Calculated properties

Ir3CuBe4 in Im-3m, interstitial H by r²SCAN => difference in total cell magnetic moment (with minus without one interstitial H atom) 0.00 μ_B